Compound, Symmetry, System, Method, Remark, Result, experiment
AgCu9, P4/m, "(101) surface, 12.2 Å film", PBEsol, -, workfunction 4.5 eV, -
Pt3In, C2/m, "neutral N interstitial, 32-atom cell", r2SCAN, -, DOS within ~0.4 eV of EF 0.542 states/eV per atom, -
Al4Co2NiPt, #166, -, PBEsol+DMFT, -, largest screened d-shell local moment in the paramagnetic phase 0.417 Bohr magnetons; largest equal-time local magnetic moment of any d shell 1.362 Bohr magnetons, -
Al4AsIn3Sb6, #160, "neutral V_In defect (next to 1 As and 3 Sb), 42-site supercell", PBEsol, doubtful: it relaxed to a cell whose proportions differ from the given one's by over 8%, calculated gap between the highest occupied and lowest unoccupied levels 0.000 eV, -
Y4N3, R-3m, "(11-20) surface, 8.6 Å film", HISS, -, workfunction 2.9 eV, -
Sn8Ge3Si5, Pm, "Pb substituting for Sn (site 7 of 8), 1 in 16", HSE06, -, DOS within ~0.4 eV of EF 0.069 states/eV per atom, -
Sn5SrTe6, #12, -, r2SCAN, -, V/N 33 Å³ per atom, -
BaGe2Sn2, #139, "(100) slab, 9.8 Å thick film", r2SCAN, -, workfunction 3.5 eV, -
Ba2BrC2, #15, -, LDA, "doubtful: the average over energy may be far from the value at the Fermi level itself, and can even change the other way", DOS within ~0.4 eV of EF 0.366 states/eV per atom, -
K2AgCoH6, P-3m1, "(11-20) surface, 11.2 Å film", r2SCAN, -, ionization potential 3.7 eV, -
CoRh3Ru3, #160, "(11-20) slab, 5.3 Å thick film", SOGGA, -, magnetization M 0.4 μ_B/atom, -
Co2HfSi2, I4/mmm, "Sb substituting for Co, 1 in 10", mBEEF, -, DOS within ~0.4 eV of EF 0.498 states/eV per atom, -
SSe2Y2, #63, "neutral V_S defect, 30-atom simulation cell, with respect to the elemental phases", PBEsol, -, formation enthalpy 4.1 eV, -
F6KMnV, #149, "(11-20) slab, 5.5 Å thick film", r2SCAN+rVV10, -, EA 2.9 eV, -
Ag2Ca3Zn, #123, "(110) slab, 5.1 Å thick film", HSE06, -, DOS within ~0.2 eV of EF 0.640 states/eV per atom, -
S5Sc5Si, #12, -, r2SCAN, -, density 3.143 g/cm³; mean distance to the closest neighbouring atom 2.598 angstrom; cell parameter a 11.78 angstrom; b lattice parameter 5.255 angstrom; length of lattice vector c 7.434 angstrom; β angle of the conventional unit cell 108.4 deg, -
In3MoZr4, #123, "neutral Mo_Zr defect (12-fold site), 32-site supercell", PBEsol, -, DOS within ~0.4 eV of EF 0.681 states/eV per atom, -
Ag2Cu7, #162, "neutral V_Cu defect (next to 6 Ag and 6 Cu), 27-atom supercell, Ag-rich conditions", PBEsol, -, formation enthalpy 0.8 eV, -
OZr3, -, "film with its surfaces parallel to the (11-20) planes, ≈11-Å-thick layer", HSE06, -, calculated electronic band gap 0.0 eV, -
Hf5S5Se3Te2, #8, "freestanding sheet, 2 ML", LDA, doubtful: the gap is so narrow that the bands may be crossed or inverted, calculated electronic band gap 0.1 eV, -
MoRuV, #129, -, HSEsol, -, calculated electronic band gap 0.0 eV, -
SrLaAuGe, F-43m, "neutral N interstitial, 32-atom cell", PBEsol, -, DOS within ~0.4 eV of EF 0.334 states/eV per atom, -
RuScSi, #189, "Ga_Si defect (9-fold site), 1 out of 9", r2SCAN+SOC, -, DOS within ~0.4 eV of EF 0.249 states/eV per atom, -
B3 OZn, -, "Pb_Zn defect, 12.5% Pb doping", r2SCAN+rVV10+SOC, -, calculated maximum bandgap in the neighbourhood of the Fermi energy 1.033 eV; calculated gap between the highest occupied and lowest unoccupied levels 1.033 eV, "undoped OZn (zinc blende, F-43m): band gap 3.27 eV"
SrCaMnSe3, Cmcm, "Cl substituting for Se (6-fold site), 1 in 18", r2SCAN, not the ground state, substitution energy E_sub 0.9 eV, -
As4O2SSe3, #8, -, rev-vdW-DF2, -, electron band mass 0.36 m_0, -
OSr2Te, #63, "Sb_Te defect, 1 out of 8", PBEsol, -, substitution energy E_sub 2.1 eV, -
AuCa3Pt2, #65, "(100) slab, 7.4 Å thick film", AM05, -, DOS within ~0.2 eV of EF 0.326 states/eV per atom, -
Cd3Mg2SSe4, #160, -, PBEsol, -, calculated electronic band gap 1.0 eV, -
As2Na2Ra, #139, "P_As defect, 1 out of 18", r2SCAN, -, cell parameter a 4.792 angstrom; length of lattice vector c 12.18 angstrom; average distance from the dopant site to its nearest neighbor 2.430 angstrom; relative variation of the volume per atom -0.454 %, -
Ba3O9Sc2Zr, #164, "neutral V_Ba defect (site 1 of 2), 30-site supercell", PBEsol, -, DOS within ~0.4 eV of EF 0.965 states/eV per atom, -
AuCs3Ge4, #59, "(100) slab, 7.1 Å thick film", HSE06, -, ionization potential 2.5 eV, -